Q: What does DFT-r2SCAN give for monoclinic Al3ZnSc6 in No. 11?
A: The C11 is 141 GPa, the C12 is 42.5 GPa, the C13 is 40.6 GPa, the C22 is 144 GPa, the C23 is 40.2 GPa and the C33 is 140 GPa.

Task: estimate the DFT-r2SCAN result for La2Sb2O7 in P1.
Answer: C11 227 GPa, C12 65.4 GPa, C13 53.5 GPa, C22 157 GPa, C23 62.0 GPa and C33 159 GPa